DFT results

CsNdTe2 in P63/mmc, (0001) surface by r²SCAN+rVV10 (remark: about 2.3 eV more on a face of like energy; 4f levels left out) → ionization potential (semilocal DFT) 1.90 eV, χ (semilocal DFT) 0.40 eV